1. CuAlTeS (Cc), (11-1) surface: r²SCAN specific surface energy 0.5 J m-2
2. Ba2SrO3(103) slab (Immm): r²SCAN specific surface energy 0.5 J m-2
3. Fe2Co13 (P-1), (-113) surface: r²SCAN specific surface energy 2.4 J m-2
4. V3Ru4Si(01-12) slab (R-3m): r²SCAN specific surface energy 2.7 J m-2
5. Ta3V7Si6 (Cm), (11-3) surface: r²SCAN specific surface energy 2.7 J m-2
6. Sc2AuZn(111) slab (P4/mmm): r2SCAN+rVV10 specific surface energy 1.6 J m-2
7. Hf3Sn(10-10) slab (P63/mmc): r2SCAN+rVV10 specific surface energy 1.8 J m-2
8. Ba6Ru3O14(10-11) slab (P3): r²SCAN specific surface energy 0.5 J m-2
9. V3MoO6(11-20) slab (R3): r2SCAN+U specific surface energy 1.7 J m-2
10. Pt7Ge(SO4)8(102) slab (P-1): r²SCAN (remark: perhaps lowered by a distortion) specific surface energy 0.5 J m-2
11. CoPd (P4/mmm), (211) surface: r²SCAN specific surface energy 1.9 J m-2
12. ThNi5 (P6/mmm), (30-31) surface: r²SCAN specific surface energy 2.1 J m-2